DFT results

L12 PdCu3 (space group Pm-3m), Ru substituting for Cu, 1 in 24 by r2SCAN -> lattice constant a 3.683 Å, mean distance from the doped site to its 12 nearest neighbours 2.627 Å, change in volume per atom 0.923 %